compound  symmetry  system  theory  remark  result
monoclinic HfO2  P21/c  La(Hf)–C(O), O sublattice position coordinated by 3 Hf atoms, mean separation 2.08 Å, total spin magnetization 2 μB (charge state +1), 1 μB (charge state 0), metastable state of the 0 defect  DD-r2SCAN  it has rearranged away from the named sites; one charge is never the lowest (negative U); such values missed their lab check  emission FWHM at 0 K for electron capture in charge state +1 0.46 eV
sapphire (Al2O3)  -  Ta(Al), μ_tot(q = 0) = 2 μB, μ_tot(q = -1) = 3 μB  HISS  such values missed their lab check  emission linewidth at 0 K for hole capture by the -1 charge state 0.74 eV
3C-SiC  F-43m  C(i), μ_tot(q = +2) = 0 μB, μ_tot(q = +1) = 1 μB  HSE06  such values missed their lab check  emission FWHM at 0 K for electron capture in charge state +2 0.47 eV
β-Ga2O3  -  Va(O)–N(O), at O sites with 3 Ga neighbors (average 1.91 Å) and 4 Ga neighbors (average 2.01 Å), spin moment 1 μB in the 0 charge state and 0 μB in the -1 charge state, with the -1 charge state in a metastable structure  DD-r2SCAN  one charge is never the lowest (negative U); the host also self-traps holes; such values missed their lab check  emission linewidth at 0 K for hole capture by the -1 charge state 0.53 eV
diamond cubic Si  Fd-3m  Bi on Si's site next to C on Si's site, net spin 0 μB at charge +1 and 1 μB at charge 0  r2SCAN  such values missed their lab check  emission FWHM at 0 K for electron capture in charge state +1 0.11 eV